Computed values

Within DFT-r2SCAN, C at the O position (C_O) (next to 1 Rh) in Ba₃CaRh₂O₉ (space group P3̄m1) (1-in-18 replacement) is found to have a substitutional energy of 5.4 eV.